an isolated Tc⁰–I⁰ atom pair (lowest electronic state found, head-on collision, by centre-of-mass energy) was studied in scalar-relativistic CCSD(T) (remark: not checked against measurements), where its distance of closest approach (at 1 eV) equals 2.011 Å, its distance of closest approach (at 3 eV) equals 1.923 Å, its distance of closest approach (at 10 eV) equals 1.750 Å, its distance of closest approach (at 30 eV) equals 1.526 Å, its distance of closest approach (at 100 eV) equals 1.241 Å and its distance of closest approach (at 300 eV) equals 0.974 Å.

Within scalar-relativistic PBE0, an isolated S⁰–Co⁰ atom pair (lowest electronic state found, head-on collision, by centre-of-mass energy) (remark: not checked against measurements) is found to have a distance of closest approach (at 1000 eV) of 0.4701 Å and a distance of closest approach (at 3000 eV) of 0.3151 Å.

Within scalar-relativistic PBE0, an isolated pair of neutral F and Ca atoms (lowest electronic state found, head-on collision, by centre-of-mass energy) (remark: not checked against measurements) is found to have a distance of closest approach (at 1 eV) of 1.380 Å, a distance of closest approach (at 3 eV) of 1.329 Å, a distance of closest approach (at 10 eV) of 1.202 Å, a distance of closest approach (at 30 eV) of 1.002 Å, a distance of closest approach (at 100 eV) of 0.765 Å and a distance of closest approach (at 300 eV) of 0.575 Å.

Within scalar-relativistic LDA, an isolated Sr⁰–Xe⁰ atom pair (lowest electronic state found, head-on collision, by centre-of-mass energy) (remark: not checked against measurements) is found to have a distance of closest approach (at 1000 eV) of 0.703 Å and a distance of closest approach (at 3000 eV) of 0.4955 Å.

an isolated Re⁰–Pt⁰ atom pair (lowest electronic state found, head-on collision, by centre-of-mass energy) was studied in scalar-relativistic ωB97M-V (remark: not checked against measurements), where its distance of closest approach (at 1000 eV) equals 0.772 Å and its distance of closest approach (at 3000 eV) equals 0.586 Å.

an isolated Rb⁰–I⁰ atom pair (lowest electronic state found, head-on collision, by centre-of-mass energy) was studied in scalar-relativistic ωB97M-V (remark: not checked against measurements), where its distance of closest approach (at 1000 eV) equals 0.699 Å and its distance of closest approach (at 3000 eV) equals 0.4899 Å.

Within scalar-relativistic r²SCAN, an isolated Mg⁰–Al⁰ atom pair (lowest electronic state found, head-on collision, by centre-of-mass energy) (remark: not checked against measurements) is found to have a distance of closest approach (at 1 eV) of 2.108 Å, a distance of closest approach (at 3 eV) of 1.852 Å, a distance of closest approach (at 10 eV) of 1.469 Å, a distance of closest approach (at 30 eV) of 1.099 Å, a distance of closest approach (at 100 eV) of 0.801 Å and a distance of closest approach (at 300 eV) of 0.587 Å.

Within scalar-relativistic CCSD(T), an isolated pair of neutral Y and Cs atoms (lowest electronic state found, head-on collision, by centre-of-mass energy) (remark: not checked against measurements) is found to have a distance of closest approach (at 10 eV) of 1.987 Å, a distance of closest approach (at 30 eV) of 1.651 Å, a distance of closest approach (at 100 eV) of 1.294 Å, a distance of closest approach (at 300 eV) of 0.983 Å, a distance of closest approach (at 1000 eV) of 0.708 Å and a distance of closest approach (at 3000 eV) of 0.503 Å.

an isolated pair of neutral In and Ir atoms (lowest electronic state found, head-on collision, by centre-of-mass energy) was studied in scalar-relativistic LDA (remark: not checked against measurements), where its distance of closest approach (at 300 eV) equals 0.990 Å, its distance of closest approach (at 1000 eV) equals 0.746 Å and its distance of closest approach (at 3000 eV) equals 0.551 Å.

an isolated Xe⁰–Os⁰ atom pair (lowest electronic state found, head-on collision, by centre-of-mass energy) was studied in scalar-relativistic LDA (remark: not checked against measurements), where its distance of closest approach (at 300 eV) equals 1.017 Å, its distance of closest approach (at 1000 eV) equals 0.762 Å and its distance of closest approach (at 3000 eV) equals 0.561 Å.

an isolated pair of neutral Mn and Lu atoms (lowest electronic state found, head-on collision, by centre-of-mass energy) was studied in scalar-relativistic LDA (remark: not checked against measurements), where its distance of closest approach (at 1000 eV) equals 0.623 Å and its distance of closest approach (at 3000 eV) equals 0.4514 Å.

Within scalar-relativistic Hartree-Fock, an isolated pair of neutral Co and Tl atoms (lowest electronic state found, head-on collision, by centre-of-mass energy) (remark: not checked against measurements; lacks spin-orbit coupling, which matters here) is found to have a distance of closest approach (at 1 eV) of 2.348 Å, a distance of closest approach (at 3 eV) of 2.079 Å, a distance of closest approach (at 10 eV) of 1.751 Å, a distance of closest approach (at 30 eV) of 1.460 Å and a distance of closest approach (at 100 eV) of 1.155 Å.

an isolated Fe⁰–Ge⁰ atom pair (lowest electronic state found, head-on collision, by centre-of-mass energy) was studied in scalar-relativistic MP2 (remark: not checked against measurements), where its distance of closest approach (at 1 eV) equals 1.806 Å, its distance of closest approach (at 100 eV) equals 0.994 Å and its distance of closest approach (at 300 eV) equals 0.772 Å.

an isolated pair of neutral Be and Ag atoms (lowest electronic state found, head-on collision, by centre-of-mass energy) was studied in scalar-relativistic CCSD(T) (remark: not checked against measurements), where its distance of closest approach (at 1 eV) equals 1.630 Å, its distance of closest approach (at 3 eV) equals 1.487 Å, its distance of closest approach (at 10 eV) equals 1.256 Å, its distance of closest approach (at 30 eV) equals 1.021 Å, its distance of closest approach (at 100 eV) equals 0.778 Å and its distance of closest approach (at 300 eV) equals 0.557 Å.

an isolated B⁰–Hf⁰ atom pair (lowest electronic state found, head-on collision, by centre-of-mass energy) was studied in scalar-relativistic CCSD(T) (remark: not checked against measurements; lacks spin-orbit coupling, which matters here; less sure, as one determinant describes the pair poorly), where its distance of closest approach (at 1 eV) equals 1.556 Å and its distance of closest approach (at 10 eV) equals 1.278 Å.

Within scalar-relativistic CCSD(T), an isolated Zr⁰–Re⁰ atom pair (lowest electronic state found, head-on collision, by centre-of-mass energy) (remark: not checked against measurements) is found to have a distance of closest approach (at 300 eV) of 0.940 Å and a distance of closest approach (at 1000 eV) of 0.707 Å.

an isolated Mg⁰–Ag⁰ atom pair (lowest electronic state found, head-on collision, by centre-of-mass energy) was studied in scalar-relativistic r²SCAN (remark: not checked against measurements), where its distance of closest approach (at 1 eV) equals 1.906 Å, its distance of closest approach (at 3 eV) equals 1.752 Å, its distance of closest approach (at 10 eV) equals 1.508 Å, its distance of closest approach (at 30 eV) equals 1.261 Å, its distance of closest approach (at 100 eV) equals 0.996 Å and its distance of closest approach (at 300 eV) equals 0.747 Å.

an isolated He⁰–I⁰ atom pair (lowest electronic state found, head-on collision, by centre-of-mass energy) was studied in scalar-relativistic Hartree-Fock (remark: not checked against measurements), where its distance of closest approach (at 1000 eV) equals 0.2904 Å and its distance of closest approach (at 3000 eV) equals 0.1663 Å.

an isolated Cl⁰–Se⁰ atom pair (lowest electronic state found, head-on collision, by centre-of-mass energy) was studied in scalar-relativistic MP2 (remark: not checked against measurements), where its distance of closest approach (at 1000 eV) equals 0.522 Å.

Within scalar-relativistic CCSD(T), an isolated Mg⁰–S⁰ atom pair (lowest electronic state found, head-on collision, by centre-of-mass energy) (remark: not checked against measurements) is found to have a distance of closest approach (at 1000 eV) of 0.3882 Å and a distance of closest approach (at 3000 eV) of 0.2365 Å.

an isolated N⁰–Ge⁰ atom pair (lowest electronic state found, head-on collision, by centre-of-mass energy) was studied in scalar-relativistic ωB97M-V (remark: not checked against measurements), where its distance of closest approach (at 1000 eV) equals 0.3838 Å and its distance of closest approach (at 3000 eV) equals 0.2392 Å.

Within scalar-relativistic r²SCAN, an isolated Na⁰–Hg⁰ atom pair (lowest electronic state found, head-on collision, by centre-of-mass energy) (remark: not checked against measurements) is found to have a distance of closest approach (at 1000 eV) of 0.548 Å and a distance of closest approach (at 3000 eV) of 0.3764 Å.

an isolated pair of neutral Cl and Ar atoms (lowest electronic state found, head-on collision, by centre-of-mass energy) was studied in scalar-relativistic ωB97M-V (remark: not checked against measurements), where its distance of closest approach (at 1000 eV) equals 0.4475 Å and its distance of closest approach (at 3000 eV) equals 0.2865 Å.

Within scalar-relativistic r²SCAN, an isolated Br⁰–Ir⁰ atom pair (lowest electronic state found, head-on collision, by centre-of-mass energy) (remark: not checked against measurements; lacks spin-orbit coupling, which matters here) is found to have a distance of closest approach (at 1 eV) of 1.790 Å, a distance of closest approach (at 3 eV) of 1.724 Å, a distance of closest approach (at 10 eV) of 1.589 Å, a distance of closest approach (at 30 eV) of 1.403 Å and a distance of closest approach (at 100 eV) of 1.160 Å.